DD-RSH-CAM predicts that N substituting for S (NS) in In₂ZnCu₂S₅ (Cm) (Wyckoff site 2a, x = 0.3, y = 0, z = 0.53) has a (0/1−) acceptor level above the valence band of 0.77 eV and a (0/1−) acceptor level below the conduction band of 0.90 eV.
r2SCAN meta-GGA predicts that the 197Au Mössbauer parameters of InAuY₂ (P4/mmm) has a quadrupole splitting ΔE_Q of Au of 0.54 mm/s, a V_zz at the Au nucleus of 5.07 ×10²¹ V/m² and an asymmetry parameter of the electric field gradient at Au of 0.00.
r2SCAN meta-GGA predicts that Rb₂CuV₂O₁₂P₂ (P2₁/c) has an RMS atomic displacement (Rb, a axis, 298 K) of 0.153 Å, a square root of the b-axis mean-square displacement of Rb at 298 K of 0.140 Å, a Rb c-axis RMS displacement at 298 K of 0.157 Å, an RMS atomic displacement (Cu, a axis, 298 K) of 0.080 Å, a square root of the b-axis mean-square displacement of Cu at 298 K of 0.095 Å and a Cu c-axis RMS displacement at 298 K of 0.100 Å.
r²SCAN with spin–orbit coupling gives RuLaSr₂O₆ (P2₁/c) an orbital moment per Ru atom for M ∥ [1 0 0.63] of -0.018 μ_B and an orbital moment per Ru atom for M ∥ [1 0 −0.43] of -0.018 μ_B.
HSE06 hybrid DFT gives K₈Br₄Cl₃ (C2/m) a calculated smallest direct gap of 1.01 eV.
r2SCAN meta-GGA predicts that Mn₂CrNb₃ (P4/mmm) has an average spin moment m_s per Cr site including the moments it induces of 0.62 μ_B and an average spin moment m_s per Mn site including the moments it induces of 0.26 μ_B.
r²SCAN with HSE06 band edges predicts that the Ga self-interstitial (Gaᵢ) in AlGa₂N₃ (Imm2) has a number of unpaired electrons in the +2 charge state of 1.
r²SCAN with spin–orbit coupling predicts that Fe2ZnC (R-3m) has an orbital magnetic moment of iron with spins along c of 0.018 μ_B and an orbital moment μ_L of Fe for spins parallel to the a axis of 0.031 μ_B.
r2SCAN meta-GGA gives Pt₅La (P6/mmm) an energy width ΔE of the hyperbolic window of 0.00 eV.
r2SCAN meta-GGA gives Pt₂Rh₆Mo (C2/m) a V_zz at the Pt nucleus of -2.22 ×10²¹ V/m² and an asymmetry parameter of the electric field gradient at Pt of 0.14.
r²SCAN+rVV10 with HSE06 band edges gives rhombohedral Bi₂Te₂S (0001) on ferroelectric orthorhombic hafnium oxide (100) (remark: this method missed its lab check) a band offset CBM(Bi₂Te₂S) − CBM(HfO₂) of -2.83 eV.
r²SCAN with spin–orbit coupling gives Zn₃MnZr₂ (R-3m) an orbital magnetic moment of zirconium with spins along c of -0.025 μ_B and an orbital moment μ_L of Zr for spins parallel to the a axis of -0.023 μ_B.
r2SCAN meta-GGA predicts that Sc3Ir2Zn3 (P-62m) has a V_zz at the Ir nucleus of 21.8 ×10²¹ V/m² and an asymmetry parameter of the electric field gradient at Ir of 0.00.
r2SCAN meta-GGA predicts that Al₃Au₂Sr₂ (C2/m) has a V_zz at the Au nucleus of -13.1 ×10²¹ V/m² and an asymmetry parameter of the electric field gradient at Au of 0.76.
r²SCAN with HSE06 band edges predicts that Mn on Ga's site in SrGa2O4 (P21/c) (site 4e at 0.22 0.56 0.37, in the growth that favours it most) (remark: further charges may be stable) has a formation energy at the VBM for charge state 0 of 0.99 eV.
r²SCAN+rVV10 predicts that NpFrBr₆ (R-3m) has a calculated E_g of 0.9 eV.
r2SCAN meta-GGA gives In₃Ir₂HfY₂ (Amm2) a V_zz at the Ir nucleus of 25.5 ×10²¹ V/m², an asymmetry parameter of the electric field gradient at Ir of 0.65, a magnitude of e²qQ/h at the Ir site of 504 MHz and a highest-frequency Ir NQR line of 269 MHz.
r²SCAN with HSE06 band edges gives the O self-interstitial (Oᵢ) in low-temperature monoclinic BiPO₄ (defect formation energy minimized over growth conditions) a formation energy at the VBM for charge state +2 of 0.92 eV.
r2SCAN meta-GGA gives Cr₂BiCaO₈ (F222) a D_sw of 675 meV Å² and an exchange stiffness parameter of 1.6 pJ/m.
r²SCAN with spin–orbit coupling gives holes in Cu2P7 (C2/m) (remark: The undoped crystal's own electrons and holes change the coefficient by 10 μV/K or more up to 10¹⁸ per cm³ at 900 K, and the second set's often at heavier doping and lower temperature too. Those values hang on the gap, and on giving electrons and holes the same relaxation time. r2SCAN usually makes a gap too narrow) a maximum S²σ/τ at 600 K of 13 ×10¹⁰ W/(m K² s) and a maximum S²σ/τ at 900 K of 25 ×10¹⁰ W/(m K² s).
r²SCAN+U shifted to the HSE06 gap predicts that VTiF₆ (R-3) has a theoretical maximum power conversion efficiency of a 0.5 μm thick solar cell from direct absorption of 22.0 %.
HSE06 hybrid DFT gives TbBr (R-3m) (remark: 4f levels left out) a calculated E_g of 0.8 eV.
r2SCAN meta-GGA predicts that the 193Ir Mössbauer spectrum of Ir2Cu3Zn3 (Pmmm) has a quadrupole splitting ΔE_Q of Ir of 0.54 mm/s, a V_zz at the Ir nucleus of 3.41 ×10²¹ V/m² and an asymmetry parameter of the electric field gradient at Ir of 0.32.
r²SCAN with spin–orbit coupling gives Pt₅Fe₄Mo (P4/mmm) a magnetic anisotropy constant K of 7.72 MJ/m³ and a MAE of 1.7 meV per magnetic atom.
HSE06 hybrid DFT gives MoOF₂ (I4/m) a calculated E_g of 1.8 eV.
r2SCAN meta-GGA predicts that Fe3Sn on AlN(0001) has an interfacial energy of 2.12 J/m2.
r²SCAN with HSE06 band edges predicts that the Cd self-interstitial (Cdᵢ) in BeCd₂O₃ (Cmc2₁) (defect formation energy minimized over growth conditions) (remark: further charges may be stable) has a formation energy at the VBM for charge state +2 of -0.98 eV and a formation energy at the VBM for charge state +1 of 1.05 eV.
r²SCAN+U predicts that CoMnP2O7 (P1) has a square root of the per-axis mean-square displacement (MSD) of Co at 298 K of 0.077 Å, a square root of the per-axis mean-square displacement (MSD) of Mn at 298 K of 0.091 Å, a square root of the per-axis mean-square displacement (MSD) of P at 298 K of 0.066 Å and a square root of the per-axis mean-square displacement (MSD) of O at 298 K of 0.097 Å.
r²SCAN with spin–orbit coupling gives Pt₃Co₈ (C2/m) a magnetic anisotropy constant K of 1.96 MJ/m³, a MAE of 0.21 meV per magnetic atom, a μ₀H_K of 3.5 T, a magnetic hardness parameter κ of 1.10 and an upper limit of the energy product of 403 kJ/m³.
HSE06 with spin–orbit coupling gives electrons in Bi2ZnTiO6 (Cm) a maximum S²σ/τ at room temperature of 3.0 ×10¹⁰ W/(m K² s).
r2SCAN meta-GGA gives the neutral Sn vacancy (VSn) in Sn₆Mn₆Sc (P6/mmm) (Wyckoff position 2c at (1/3, 2/3, 0), Sn-rich limit) (remark: ends as Mn on Sn's site, 4.8 Å from a vacancy of Mn) an energy of formation of 1.3 eV.
r²SCAN with HSE06 band edges gives Sn on Bi's site in Bi2O2(SO4) (C2/c) (in the growth that favours it most) a formation energy at the VBM for charge state +1 of -0.90 eV.